First-principles data

formula; system; method; remark; frozen-geometry removal energy E_rem of neutral Hf [eV]
initially bare amorphous HfO2, then modified (O replaced by 2 Cl: 0.8 per nm²); recoil ejection of Hf from the surface, kick along the outward normal to the Hf atom, which has 5 Hf-O and 1 Hf-Cl bonds to the surface and lies 1.50 Å below the highest atom, 1.19 nm² cell at 0 K; r2SCAN; "not checked against measurements; a learned potential made the glass"; 23.94